{"compound": "CsNa₂ScP₂O₈", "space_group": "P3̄m1, #164", "method": "SevenNet-l3i5 (machine-learned potential)", "second-order elastic constant C44 [GPa]": 42.12, "VRH Poisson's ratio": 0.258, "speed of sound (longitudinal, polycrystalline) [km s⁻¹]": 5.823, "polycrystalline transverse sound velocity [km s⁻¹]": 3.324, "Debye temperature ΘD from the average sound velocity [K]": 454.5}
{"compound": "SrYSi", "space_group": "I4/mmm", "method": "PET-OMAD-S (machine-learned potential)", "second-order elastic constant C44 [GPa]": 24.30, "VRH Poisson's ratio": 0.224, "speed of sound (longitudinal, polycrystalline) [km s⁻¹]": 4.463, "polycrystalline transverse sound velocity [km s⁻¹]": 2.662, "Debye temperature ΘD from the average sound velocity [K]": 285.7}
{"compound": "Ni₂AuAg₃", "space_group": "P4/mmm, #123", "method": "EAM (force field)", "second-order elastic constant C44 [GPa]": 58.81, "VRH Poisson's ratio": 0.369, "speed of sound (longitudinal, polycrystalline) [km s⁻¹]": 4.016, "polycrystalline transverse sound velocity [km s⁻¹]": 1.832, "Debye temperature ΘD from the average sound velocity [K]": 247.7}
{"compound": "PdPt₂As₂", "space_group": "R3̄m, #166", "method": "PET-OMat-S (machine-learned potential)", "second-order elastic constant C44 [GPa]": 32.75, "VRH Poisson's ratio": 0.391, "speed of sound (longitudinal, polycrystalline) [km s⁻¹]": 3.859, "polycrystalline transverse sound velocity [km s⁻¹]": 1.636, "Debye temperature ΘD from the average sound velocity [K]": 210.5}
{"compound": "AuIn₃As₂Te₂", "space_group": "P4̄m2, #115", "method": "PET-OMat-S (machine-learned potential)", "second-order elastic constant C44 [GPa]": 26.80, "VRH Poisson's ratio": 0.312, "speed of sound (longitudinal, polycrystalline) [km s⁻¹]": 3.376, "polycrystalline transverse sound velocity [km s⁻¹]": 1.764, "Debye temperature ΘD from the average sound velocity [K]": 185.0}
{"compound": "Pb₈S₃SeTe₄", "space_group": "R3̄m, #166", "method": "PET-OMat-S (machine-learned potential)", "second-order elastic constant C44 [GPa]": 34.65, "VRH Poisson's ratio": 0.276, "speed of sound (longitudinal, polycrystalline) [km s⁻¹]": 2.997, "polycrystalline transverse sound velocity [km s⁻¹]": 1.667, "Debye temperature ΘD from the average sound velocity [K]": 175.1}
{"compound": "TiNb₂Si₂", "space_group": "P4/mbm, #127", "method": "PET-OMat-S (machine-learned potential)", "second-order elastic constant C44 [GPa]": 127.8, "VRH Poisson's ratio": 0.236, "speed of sound (longitudinal, polycrystalline) [km s⁻¹]": 7.266, "polycrystalline transverse sound velocity [km s⁻¹]": 4.271, "Debye temperature ΘD from the average sound velocity [K]": 562.1}
{"compound": "ScZr₅", "space_group": "P6̄2m, #189", "method": "PET-OMAD-S (machine-learned potential)", "second-order elastic constant C44 [GPa]": 30.01, "VRH Poisson's ratio": 0.317, "speed of sound (longitudinal, polycrystalline) [km s⁻¹]": 4.566, "polycrystalline transverse sound velocity [km s⁻¹]": 2.365, "Debye temperature ΘD from the average sound velocity [K]": 279.1}